With HSE, we obtain for Si on Hf's site near the interface of monoclinic HfO2(001) on amorphous SiO2 (d = 3.9 Å from interface 1 into the monoclinic HfO2 layer, site with 7 O nearest neighbours) (remark: one site in one model; a metastable level; includes a wider rearrangement of the stack; this method missed its lab check) a vertical +1→0 transition level above the VBM of monoclinic HfO2 of 3.28 eV, a reorganisation energy released in charge state 0 after vertical charge transition from +1 of 1.85 eV, a vertical 0→+1 transition level above the VBM of monoclinic HfO2 of 0.01 eV, a reorganisation energy released in charge state +1 after vertical charge transition from 0 of 1.42 eV and a configuration coordinate displacement ΔQ for the +1/0 transition of 4.1 amu^½ Å.
Calculations on the gas-phase protolysis Nb(N(CH3)2)5 + H2O2 → Nb(N(CH3)2)4(OOH) + HN(CH3)2 with ωB97M-V//ωB97X-D3(BJ) yield a transmission coefficient κ (Eckart tunneling, highest TS, 100 °C) of 1, a transmission coefficient κ (Eckart tunneling, highest TS, 200 °C) of 1, a transmission coefficient κ (Eckart tunneling, highest TS, 300 °C) of 1 and a transmission coefficient κ (Eckart tunneling, highest TS, 400 °C) of 1.
With BEEF-vdW on rev-vdW-DF2 geometries, we obtain for an ordered monolayer of the thiol C8H18S (R-SH → RS* + H*, R = octyl, H* on a surface anion) on bare tetragonal SrTiO3(001), SrO-ended (4.95 molecules per nm², 3 per cell) (remark: not checked against measurements; protons moved, so the layer isn't quite the equation's product) a grafting energy per molecule from the vapour onto the ungrafted surface (favourable when negative) of -1.40 eV.
With harmonic transition-state theory on rev-vdW-DF2, we obtain for the reaction O2* → 2 O* on Ru(10-15) precovered with 2.2 tmm per nm² (1.35 nm² cell, tmm: trimethylenemethane) (remark: this method missed its lab check on clean surfaces' barriers; the layer rearranges into a lower form than its reference; counts from the reactant's rearranged layer; the search may have missed a lower arrangement of the layer; no saddle was found on the path) a lg(k_rev/s⁻¹) at 300 °C, site-normalised, unit coverages of -17.7.
With rev-vdW-DF2, we obtain for Si3H8 on Si-precovered (11.8 nm⁻²), Si-terminated TaSi2(10-12) (lateral cell area: 1.53 nm²) an intramolecular Si–H bond length of the adsorbed species of 1.50 Å and a longest Si-Si bond length in the adsorbate of 2.36 Å.
Calculations on the S_{O}–Si_{Hf} complex in m-HfO2 (charge -1, spin 1/2, on the O site with 4 Hf at a mean 2.20 Å, about C1 symmetry, nucleus: S with 1 Si at 2.26 Å and 3 Hf at 2.46 to 2.50 Å, part of the defect, 2.26 Å from the atom with the most spin) with r2SCAN on HSE06 geometries (remark: this charge is never the stable one) yield a ³³S nuclear quadrupole coupling constant of -12.7 MHz and a Voronoi spin population of the atom of 0.135 electrons.
With PBEsol ΔSCF on HSE06 geometries, we obtain for a C atom (bonded to 1 O at 1.42 Å and 3 Si at 1.89 to 1.95 Å; 3.2 Å from the defect's centre; 0.8 Å into the 4H-SiC from the interface at the C face (000-1) of 4H-SiC) at interstitial H (charge +1; 0.2 Å into the amorphous SiO2 from the interface at the C face (000-1) of 4H-SiC) in a stack of nitrided SiO2/4H-SiC (polar faces) (remark: atoms' shifts narrowly missed their lab check; one small model of the interface) a C 1s core-level shift relative to the mean binding energy inside defect-free 4H-SiC of 2.73 eV, a C 1s initial-state shift with respect to the average binding energy in the interior of the 4H-SiC without the defect of 2.52 eV and a final-state contribution to the C 1s core-level shift relative to the mean line inside defect-free 4H-SiC of 0.21 eV.
Calculations on an O vacancy near the interface of La-doped HfO2/SiO2 on Si(001) (1.8 Å into the amorphous HfO2 from interface 2, the first interface of SiO2 with HfO2, total charge 0, reaction: among the atoms of the O vacancy + H2, a step that breaks La-H, Hf-H and Hf-H and forms La-H, Hf-H and Hf-H) with HSE (remark: one path at one site in one model; not checked against measurements) yield an energy change from the isolated neutral site and gaseous H2 to the initial state of -1.57 eV and an EFS relative to neutral site + H2(g) of -1.57 eV.
With r2SCAN+rVV10, we obtain for a ferroelectric Pca2_1 Hf0.5Zr0.5O2(001) film sandwiched between Mo(110) electrodes under short-circuit conditions (8 cation planes thick, ordered alloy, bcc Mo strained to fit the film, abrupt single-domain model, polarization counted from cubic fluorite, with 1/2 O added and 1/2 H added for each outermost cation at its top interface, at the top electrode) (remark: this method missed its lab check; includes any change in the interface's bonding) an electron barrier with polarization pointing away from the electrode minus that with it pointing toward the electrode of 0.25 eV and an eff. screening length of 0.021 Å.
With r2SCAN+rVV10, we obtain for one H2O molecule in SnO2 in non-crystalline form (at one cell's bottleneck, in a ring of 5 Sn and 5 O atoms, centred 0.96 Å from the nearest atom of the undisturbed glass, closest contact H to O 1.33 Å, at the transition state) (remark: a learned potential made the glass; bonds of the glass change; for the intact gas, which may also react with the glass; the barrier is only a lower bound for its path) a guest harm. vib. freq. (7th highest, glass fixed) of 550 cm⁻¹ and a guest harm. vib. freq. (8th highest, glass fixed) of 330 cm⁻¹.
Calculations on the Zn_{Si} defect in β-Si3N4 (neutral charge state, spin moment 2 μB, defect density 1×10²⁰ cm⁻³) with PBEsol (partly with r2SCAN force constants) + T-matrix and Boltzmann transport (remark: the same calculation in r2SCAN missed its lab check; leaves out scattering by the defect's spin or reorientation; may not be converged in the phonon mesh; this method makes the pure crystal's conductivity far too high; the force constants are rough; sensitive to a small gap between the defect's levels) yield a lattice thermal conductivity perpendicular to the c axis at 300 K of 42.5 W m-1 K-1 and a κph(300 K) along c of 75.7 W m-1 K-1.
Calculations on an O vacancy holding one H (charge 0; as H on metal; the missing O was bonded to 1 In, 1 Ga and 2 Zn; nearest metals Zn at 1.8 Å, Ga at 1.9 Å, Zn at 2.1 Å, In at 2.6 Å and Zn at 3.3 Å) in amorphous In-Ga-Zn oxide (In:Ga:Zn = 4:2:3) with LAK on r2SCAN geometries (remark: not checked against measurements; a learned potential made the glass; it may ionize in a larger cell; this form is never the stable one in HSE06) yield an In, Ga and H hyperfine-induced ESR width (SD of the full spectrum about its centre) of 106.6 mT, a root-mean-square width of the entire electron spin resonance spectrum arising from indium, gallium and hydrogen hyperfine interactions (neglecting the nucleus that broadens it most) of 35.6 mT and a PR_spin (fraction of cell, ≈170 atoms) of 0.040.
With RPBE//rev-vdW-DF2, we obtain for the reaction Ni(CH2CHCH2)(Cp)* → Ni(cyclo[CCHCHCHCH])(CH2CHCH2)* + H* on Ni-terminated δ-Ni2Si(100) (axes b < a < c) precovered with 22.9 Ni per nm² (lateral cell area: 1.05 nm²) (remark: the program warned about an electronic state) an apparent activation energy relative to the gas-phase reactant of -0.91 eV and a change in apparent activation energy relative to the clean surface, both measured from the gas phase of -1.17 eV.
With HSE, we obtain for Mg on Al's site next to Mg on Al's site in wurtzite AlN (P63mc) (charge 0, spin 1, about Cs symmetry, nucleus: Al with 4 N at 1.87 to 1.91 Å, 2.93 Å from the atom with the most spin) (remark: the isotropic part lacks core polarization) a smallest-magnitude principal component of A(²⁷Al) of -10.0 MHz, an intermediate-magnitude principal value of the ²⁷Al hyperfine tensor of -11.6 MHz and an aluminum-27 A-tensor principal value with the largest magnitude of -11.7 MHz.
With r2SCAN-D4/SMD//B3LYP-D4 with 12 explicit outer waters, we obtain for the formation of [GaBr2(H2O)4]⁺ from [GaBr(H2O)5]²⁺ and Br⁻ in water with loss of H2O (remark: the same calculation in ωB97M-V/SMD missed its lab check; the method's mean absolute error on like measurements is 2.9 log units) a log K for binding at 25 °C of -5.1.
With binary-encounter-Bethe (BEB) theory on G0W0 levels//ωB97X-D3(BJ), we obtain for gaseous SnF(dmamp) (name: (1-dimethylamino-2-methyl-2-propoxo)fluorotin) (remark: not checked against measurements) a total cross section for ionization by electron impact at 10 eV of 0.242 Å², a total cross section for ionization by electron impact at 12 eV of 1.05 Å², a total cross section for ionization by electron impact at 15 eV of 3.32 Å², a total cross section for ionization by electron impact at 20 eV of 8.87 Å², a total cross section for ionization by electron impact at 30 eV of 17.2 Å² and a total cross section for ionization by electron impact at 50 eV of 24.3 Å².